Computed values

Compound	Space group	Method	Remark	top zone-centre optical mode [cm⁻¹]
Mg2Zn2S3Te	R3m	r2SCAN	without LO-TO splitting	396